First-principles data

formula	space group	case	theory	remark	result
TiSi2	Fddd	Sn on Si's site, with a the shortest axis and c the longest	DFT-PBEsol	not checked against measurements	formation energy relative to that of Sn's most stable site (extreme Ti-rich limit, where a native defect costs no energy) 0.00 eV; formation energy relative to that of Sn's most stable site (extreme Si-rich limit, where a native defect costs no energy) 1.09 eV; formation energy relative to that of Sn's most stable site (chemical potentials midway between their two extremes) 0.00 eV
RuAl	Pm-3m	Sn on Al's site	RPBE	not checked against measurements	formation energy relative to that of Sn's most stable site (extreme Ru-rich limit, where a native defect costs no energy) 0.00 eV; formation energy relative to that of Sn's most stable site (extreme Al-rich limit, where a native defect costs no energy) 0.22 eV; formation energy relative to that of Sn's most stable site (chemical potentials midway between their two extremes) 0.00 eV